Computed values

optB88-vdW gives the orthorhombic SrO<sub>2</sub>(100) surface (Immm) (thickness t = 10.5 Å) an electron affinity of 1.59 eV. PET-OMat-S (machine-learned potential) predicts that TaNb3Ir8 (P1) has a ΔH<sub>f</sub> of -0.54 eV atom⁻¹. LDA predicts that the vacancy-ordered double perovskite Cs<sub>2</sub>HfBr<sub>6</sub>(111) surface (thickness t = 18.7 Å) has a valence band maximum below the vacuum level of 6.45 eV. MGGAC predicts that the orthorhombic CdTe(001) surface (Pnma) (thickness t = 7.7 Å) (remark: doubtful: the cells may differ in a second way, such as a distortion that only some of them made, so their differences needn't come from the stated change) has a calculated band gap of 2.38 eV. In the lab, bulk CdTe (F-43m) shows a band gap of 1.5 eV (bulk). HISS predicts that hexagonal BeZn<sub>2</sub>STe<sub>2</sub> (P6<sub>3</sub>mc) has a calculated largest energy gap near the Fermi level of 1.861 eV and a calculated gap between the highest occupied and lowest unoccupied levels of 1.861 eV. r2SCAN gives cubic Hf<sub>12</sub>CoPt<sub>3</sub> (Fm-3) a D(E) averaged from about 0.4 eV below to about 0.4 eV above E<sub>F</sub> of 1.059 states/eV per atom and an excess enthalpy over a mechanical mixture of Pm-3n Hf<sub>3</sub>Pt and Pm-3n Hf<sub>3</sub>Co of 1.492 meV per atom. HSEsol predicts that orthorhombic KAuSe (Cmcm) has a calculated E<sub>g</sub> (direct) of 2.897 eV. PBEsol predicts that the tetragonal CeCoSb<sub>2</sub>(101) surface (P4/nmm) (thickness t = 11.8 Å) has a surface energy σ of 0.95 J/m^2. r2SCAN gives the neutral aluminum vacancy (site 2 of 5) in orthorhombic Pt<sub>3</sub>NiCuAl<sub>7</sub> (Amm2) (24 atoms/cell) a D(E) averaged from about 0.4 eV below to about 0.4 eV above E<sub>F</sub> of 0.412 states/eV per atom. PBEsol predicts that the tetragonal Ga<sub>4</sub>AlSb<sub>5</sub>(100) surface (I-4) (thickness t = 14.5 Å) has a calculated band gap of 0.68 eV. Measurements on Al0.2Ga0.8Sb (alloy, F-43m) find a band gap of 0.94 eV (300 K, cast ingot, p-type 8.6e17 to 2.8e18 cm-3, optical). PBEsol+DMFT predicts that orthorhombic CaMn<sub>2</sub>C<sub>2</sub> (Fddd) has a calculated band gap of 0.00 eV. r2SCAN predicts that the cubic Cr<sub>2</sub>Al<sub>3</sub>(001) surface (P4<sub>1</sub>32) (thickness t = 12.9 Å) (remark: doubtful) has a work function Φ of 4.39 eV. SOGGA predicts that the neutral platinum vacancy (next to 5 Pd and 7 Pt) in orthorhombic Pt<sub>4</sub>Pd<sub>3</sub> (Immm) (supercell of 35 atoms, under palladium-rich conditions) (remark: doubtful: it includes the strain energy of another functional's geometry) has a defect formation energy of 1.69 eV. r2SCAN predicts that platinum-site indium in trigonal Pt<sub>2</sub>Al<sub>3</sub> (P-3m1) (dopant: In, 8.33%) has a D(E) averaged from about 0.4 eV below to about 0.4 eV above E<sub>F</sub> of 0.171 states/eV per atom. r2SCAN gives the (110) surface of MoCu4 (I4/mmm) (7.2 Å film) a surface energy σ of 2.03 J/m^2. HSE06 predicts that TaNb4CN4 (I4mm) (remark: doubtful: it includes the strain energy of another functional's geometry) has a ΔH<sub>f</sub> of -0.98 eV atom⁻¹. PET-OMat-S (machine-learned potential) predicts that monoclinic Pb<sub>3</sub>CdSnTe<sub>5</sub> (Cm) has an isotropic shear modulus μ (Hill approximation) of 11.07 GPa, a polycrystalline Young's modulus (Hill) of 30.27 GPa, a ν<sub>H</sub> of 0.367, a longitudinal wave speed c<sub>L</sub> in a polycrystal of 2.672 km/s, a transverse sound velocity v<sub>t</sub> of the polycrystalline aggregate of 1.226 km/s and a Debye temperature Θ<sub>D</sub> from the average sound velocity of 127.5 K. r2SCAN+D3(BJ) predicts that the orthorhombic LuBiO<sub>3</sub>(100) surface (Pnma) (thickness t = 6.1 Å) has a surface energy σ of 1.11 J/m^2. PBEsol gives orthorhombic Sc<sub>2</sub>Pt<sub>4</sub>AlGe (Amm2) a D(E) averaged from about 0.4 eV below to about 0.4 eV above E<sub>F</sub> of 0.307 states/eV per atom. HSE12s predicts that the neutral oxygen vacancy in trigonal Cs<sub>2</sub>IrPdO<sub>6</sub> (P-3m1) (30 atoms/cell) (remark: not the ground state) has a calculated largest energy gap near the Fermi level of 0.978 eV, a calculated gap between the highest occupied and lowest unoccupied levels of 0.978 eV, a net spin magnetic moment per cell of 9 μ_B and a largest on-site spin moment of 1.438 μ_B. HSE06 predicts that hexagonal MnSn (P6/mmm) has a net magnetization of 1.80 μB/atom. HISS+SOC predicts that Sn2Ge4SeTe5 (Pm) has a calculated largest energy gap near the Fermi level of 0.216 eV and a calculated gap between the highest occupied and lowest unoccupied levels of 0.216 eV. mBEEF predicts that the cubic HfNbMn<sub>2</sub>(110) surface (Fm-3m) (thickness t = 8.7 Å) has a work function Φ of 4.40 eV. BEEF-vdW gives the neutral titanium vacancy (site 1 of 4) in monoclinic Ti<sub>5</sub>Mo<sub>3</sub>C<sub>2</sub>N<sub>2</sub> (C2) (36 atoms/cell) a D(E) averaged from about 0.4 eV below to about 0.4 eV above E<sub>F</sub> of 0.567 states/eV per atom. r2SCAN predicts that the monoclinic Sr<sub>2</sub>Pd<sub>2</sub>Bi<sub>3</sub>(100) surface (C2/m) (thickness t = 15.9 Å) has a work function Φ of 3.07 eV. PET-OMat-S (machine-learned potential) predicts that tungsten on a lattice site in cubic Zr (Fm-3m) (sublattice concentration 1/27) has a ΔE<sub>sub</sub> of 1.22 eV. r2SCAN+D3(BJ) predicts that tetragonal Zn<sub>2</sub>SnSiAs<sub>4</sub> (I-42m) has a calculated band gap of 0.42 eV. PBEsol gives the monoclinic KSnH(010) surface (P2<sub>1</sub>/m) (thickness t = 11.4 Å) a surface energy σ of 0.45 J/m^2. r2SCAN+SOC predicts that silver-site cadmium in monoclinic AgAs<sub>2</sub> (P2<sub>1</sub>/c) (sublattice concentration 1/8) has a ΔE<sub>sub</sub> of 0.16 eV. HSE06 predicts that a neutral O vacancy in YO (R-3m) (28-atom cell, Y-rich) (remark: doubtful: it includes the strain energy of another functional's geometry) has a defect formation energy of 0.54 eV. MACE-MPA-0 (machine-learned potential) gives monoclinic Co<sub>2</sub>Ni<sub>3</sub>Pd<sub>3</sub> (P2/m) a cell volume per atom of 12.8 Å^3/atom. HSEsol gives the tetragonal NiIn<sub>3</sub>(100) surface (P4<sub>2</sub>/mnm) (thickness t = 6.8 Å) (remark: doubtful: it includes the strain energy of another functional's geometry) a surface energy σ of 0.99 J/m^2.